Calculated properties

- β-NaS, at a pressure of 4 GPa: DFT-PBE (remark: doubtful) hole conductivity effective mass (directional harmonic mean) 0.899 m0